Calculated properties

crystal; space group; system; method; remark; result
SiO2 on Si3N4; -; "added Al atom (bonded to 3 N at 1.85 to 1.91 Å; 2.1 Å into the amorphous Si3N4 from the interface) at a Si dangling bond (backed by three N) with Al in place of the Si (charge -3; spin moment 1 μB; 2.1 Å into the amorphous Si3N4 from the interface) in a stack"; r2SCAN ΔSCF on HSE06 geometries; "atoms' shifts narrowly missed their lab check; one small model of the interface; the mean of any spin-split line; includes a move of the unpaired electrons, which photoemission may not show"; core-level Al 2p binding energy (from the valence band maximum of amorphous Si3N4, calibrated to one measured line) 70.28 eV
hydroxylated wz-ZnO(0001) (5.6 μ-OH nm⁻²); -; "Si atom (in Cl5Si2; bonded to 2 Cl and Si, and to O of the surface) of reacted Si2Cl6 (split into Cl5Si2 (on O) and Cl (on Zn)), surface coverage 0.92 nm⁻²"; HSE06 ΔSCF on r2SCAN+rVV10 geometries; "its lab check passed, but had no case like this; the slab has an unscreened polarization field; the slab's own field lowers the top's lines by roughly 0.2 eV against the substrate's; other products may be lower"; core-level Si 2p3/2 binding energy (from the vacuum level of the adsorbate-free surface, calibrated to one measured line) 105.79 eV
CH2NHC on Co/Si-terminated CoSi2(110); -; -; RPBE//rev-vdW-DF2; the same calculation in rev-vdW-DF2 missed its lab check; formation energy (against CH4(g), NH3(g) and H2(g)) 3.73 eV
SiO2(101) (α-cristobalite, single SiOH: 4.9 nm⁻²); -; "surface O atom (bonded to Si, and to Si of the adsorbate; level with the adsorbate-free surface's top heavy atom) beside the adsorbed product of the step O-SiH2(NEt2)* + O3 → O-SiH2(NEtCHMe-OOOH)* (earlier: SiH2(NEt2)2 binds at O-H and loses NEt2 as HNEt2), surface coverage 0.61 nm⁻²"; HSE06 ΔSCF on r2SCAN+rVV10 geometries; "its lab check passed, but had no case like this; the product may have lower forms"; "core-level O 1s binding energy (from the vacuum level of the adsorbate-free surface, calibrated to one measured line) 537.65 eV; core-level O 1s binding-energy shift (relative to the substrate's own line) -0.30 eV"
gas-phase ligand exchange Co(acac)2 + SiH(CH3)3 → CoH(acac) + Si(CH3)3(OC(CH3)(CHC(CH3)(O))); -; acac: acetylacetonate; transition-state theory with Eckart tunneling on r2SCAN-D4//ωB97X-D3(BJ); not checked against measurements; "log10 of the rate constant in cm³ molecule⁻¹ s⁻¹ (100 °C, high-pressure limit) -27.8; log10 of the rate constant in cm³ molecule⁻¹ s⁻¹ (200 °C, high-pressure limit) -25.0; log10 of the rate constant in cm³ molecule⁻¹ s⁻¹ (300 °C, high-pressure limit) -23.3; log10 of the rate constant in cm³ molecule⁻¹ s⁻¹ (400 °C, high-pressure limit) -22.1"
gaseous ZrCl2(NH2)2; -; name: diamidodichlorozirconium; G0W0@ωB97X-D3(BJ)//ωB97X-D3(BJ); not checked against measurements; "binding energy of occupied level 7 (counted from the highest, with levels of like energy grouped) 16.7 eV; binding energy of occupied level 8 (counted from the highest, with levels of like energy grouped) 24.0 eV; binding energy of occupied level 9 (counted from the highest, with levels of like energy grouped) 26.3 eV; binding energy of occupied level 10 (counted from the highest, with levels of like energy grouped) 37.7 eV"
unmodified gold (111); -; ordered monolayer of the phosphonic acid C12H11O3P (R-PO(OH)2 → RPO3H* + ½ H2, R = biphenyl-4-yl), areal density 3.43 nm⁻², 1-molecule supercell; rev-vdW-DF2; without the herringbone reconstruction; "mean number of bonds to the surface 2 per molecule; mean bond length from the molecule's O to the surface's Au 2.27 Å"
a regular Hf-O bond near the interface of HfO2 on Ge(001); -; 1.8 Å into the amorphous HfO2 from interface 1, the upper (001) face of Ge against HfO2, total charge 0, reaction: among the atoms of Hf-O + H2O, a step that breaks Ge-Ge, O-Hf, O-Hf, Hf-O and O-H and forms Ge-O, Hf-O, Hf-O and O-H; HSE06 hybrid DFT; "one path at one site in one model; an end point may not be fully relaxed; not checked against measurements"; energy of the final state relative to the neutral site alone and H2O in the gas -1.29 eV
monolayer boron phosphide on a polar monolayer of CuInP2Se6; -; 2×2 on 1×1 cells, the polar layer strained to fit, the polar layer's dipole towards boron phosphide, which lies on its side with the Cu; optB86b-vdW; "not checked against measurements; sensitive to the choice of valence shells"; "interlayer binding energy 20.34 meV/Å²; interlayer spacing between the facing atomic planes 3.550 Å"
sapphire (aluminum oxide); -; Tc_Al center, charge +2, spin 1, about C1 symmetry, nucleus: Al with 6 O at 1.79 to 2.12 Å, 2.88 Å from the atom with the most spin; DD-PBE0 on HSE06 geometries; the isotropic part lacks core polarization; "isotropic ²⁷Al hyperfine coupling a 6.42 MHz; axial ²⁷Al hyperfine coupling b (A∥ = a + 2b) 1.01 MHz"
Ca-substituted ZnS in the layered hexagonal phase, kept flat, with Ca at 8.33% cation-site occupancy; -; fully relaxed Zn44Ca4S48 supercell, one special quasi-random structure; r2SCAN+rVV10; -; "effective coordination number of Zn 3.4; mean bond length of Zn 2.317 Å; effective coordination number of Ca 4.8; mean bond length of Ca 2.683 Å; effective coordination number of S 3.5; mean bond length of S 2.335 Å"
palladium silicide; P-62m; Y_Si center, most stable of the symmetry-inequivalent sites; r2SCAN meta-GGA; -; "Bader charge of Y 1.73 e; magnetic moment of Y 0 μB; relaxation volume 18.2 Å³; shortest Y-Pd distance 2.71 Å; shortest Y-Si distance 3.22 Å"
bare monoclinic HfO2(001); -; "surface O atom (bonded to 2 Hf, and to N of the adsorbate; 0.3 Å below the adsorbate-free surface's top heavy atom) beside intact adsorbed N2O, coverage 0.95 per nm²"; r2SCAN+rVV10; the surface is metastable, as it has a lower form; "shortest bond length O-Hf 2.24 Å; longest bond length O-Hf 2.29 Å; bond length O-N (to the adsorbate) 1.39 Å"
monoclinic zirconium dioxide; -; (N_O–Ta_Zr) defect complex, charge +1, spin 1/2, on the O site with 3 Zr at a mean 2.09 Å, about C1 symmetry, nucleus: N with 1 Ta at 2.03 Å and 2 Zr at 2.18 to 2.25 Å, part of the defect and with the most spin; DD-PBE0 on HSE06 geometries; this charge is never the stable one; "isotropic ¹⁴N hyperfine coupling a 17.5 MHz; axial ¹⁴N hyperfine coupling b (A∥ = a + 2b) 36.0 MHz; quadrupole coupling eQVzz/h of ¹⁴N 6.14 MHz; net spin on the atom (in its Voronoi cell) 0.830 electrons"
RuAl; Pm-3m; randomly placed Hf atoms on Al sites, 11.8 per 100 lattice sites, or 24% of the Al sites; DFT (PBEsol); -; "root-mean-square displacement of the atoms from their lattice sites 0.07 Å; largest principal strain against the perfect crystal at equal volume (in any cell, uncertain by up to 2 points) 0.1 %"
the gas-phase dissociative electron attachment e⁻ + Sc(OH)(OEt)2 → Sc(OH)(OEt) + OEt⁻; -; -; B2GP-PLYP-D3(BJ)//ωB97X-D3(BJ); not checked against measurements; thermochemical threshold energy at 0 K 3.33 eV